{"compound": "Ir2La3", "space_group": "R-3, no. 148", "system": "DFT-r2SCAN optimised crystal structure", "method": "DFT (r2SCAN)", "remark": "the structure isn't fully relaxed", "ballistic conductance per area (across the (0001) plane) [×10¹⁵ S/m²]": 0.237, "ballistic conductance per area (across the (10-10) plane) [×10¹⁵ S/m²]": 0.268, "ballistic conductance per area (across the (11-20) plane) [×10¹⁵ S/m²]": 0.266, "ballistic conductance per area (across the (10-11) plane) [×10¹⁵ S/m²]": 0.264}
{"compound": "CrB-type nickel monoboride", "system": "r2SCAN-optimized geometry with lattice parameters a < c < b", "method": "DFT (r2SCAN)", "ballistic conductance per area (across the (111) plane) [×10¹⁵ S/m²]": 0.677}
{"compound": "Cu2ZrP2", "space_group": "P-3m1, no. 164", "system": "DFT-r2SCAN optimised crystal structure", "method": "LAK", "ballistic conductance per area (across the (0001) plane) [×10¹⁵ S/m²]": 0.198, "ballistic conductance per area (across the (10-10) plane) [×10¹⁵ S/m²]": 0.145, "ballistic conductance per area (across the (11-20) plane) [×10¹⁵ S/m²]": 0.142, "ballistic conductance per area (across the (10-11) plane) [×10¹⁵ S/m²]": 0.157}
{"compound": "HP-SnPtLa", "system": "DFT-r2SCAN optimised crystal structure", "method": "LAK", "ballistic conductance per area (across the (0001) plane) [×10¹⁵ S/m²]": 0.214, "ballistic conductance per area (across the (10-10) plane) [×10¹⁵ S/m²]": 0.0968, "ballistic conductance per area (across the (11-20) plane) [×10¹⁵ S/m²]": 0.0997, "ballistic conductance per area (across the (10-11) plane) [×10¹⁵ S/m²]": 0.197}